Computed values

Crystal & Space group & System & Theory & Remark & Result \\
\hline
Cd$_3$Zn$_3$S$_2$Te$_4$ & Cm & - & HSE06 hybrid DFT & without LO-TO splitting & top optical phonon 276 cm-1 \\
Pr$_2$Zr$_2$O$_5$S$_2$ & I4/mmm & - & MS0 & - & largest spin moment on one atom 1.890 μB \\
TiMo2Si2C5 & R3m & +2% biaxial strain in the (0001) plane & HSE06 hybrid DFT & - & volume 12.0 Å³/atom \\
TaMo & C2/m & - & MACE-MPA-0 (machine-learned potential) & - & energy of formation -0.16 eV/atom \\
PbB$_2$ZrO$_6$ & R-3 & - & GGA-PBEsol & - & energy of formation -2.54 eV/atom \\
Ti$_3$Ta$_3$C$_4$Si$_2$ & P3m1 & - & GGA-PBEsol & - & lowest optical phonon at the zone centre (negative if imaginary) 63.70 cm⁻¹; resistivity from phonons at 300 K (in the basal plane) 21.31 μΩ cm; resistivity from phonons at 300 K (along c) 56.90 μΩ cm; electron-phonon coupling constant λ 0.411; electrons' mean free path at 300 K 7.083 nm \\
In$_3$P$_2$Sb & I-4m2 & - & PET-OMAD-S (machine-learned potential) & - & energy of formation -0.13 eV/atom \\
strontium zirconium oxide & R-3c & - & GGA-PBEsol & - & lowest optical phonon at the zone centre (negative if imaginary) -47.45 cm⁻¹; mean electronic relative permittivity 4.660; long-wavelength refractive index (mean over directions) 2.159; birefringence (extraordinary less ordinary index) -0.033 \\
BaAl$_2$Te$_4$ & I422 & - & WC & - & calculated smallest direct gap 1.699 eV \\
Nb$_2$Ta$_3$V & R-3m & - & GGA-PBEsol & - & longitudinal speed of sound in a polycrystal 4.654 km/s; transverse speed of sound in a polycrystal 2.089 km/s; elastic Debye temperature 270.2 K \\
magnesium boronitride & P4/mmm & +1.5% biaxial strain parallel to (001) & HSE06 hybrid DFT & - & lowest optical phonon at the zone centre (negative if imaginary) 151.6 cm⁻¹ \\
Sr$_3$Bi$_2$Se$_4$Te$_2$ & R-3m & - & rVV10 & - & hole mass (harmonic mean over directions) 0.623 m_e; shear modulus (Hill average) 22.47 GPa; Young's modulus (Hill average) 56.30 GPa; elastic constant C11 73.67 GPa; elastic constant C12 20.75 GPa \\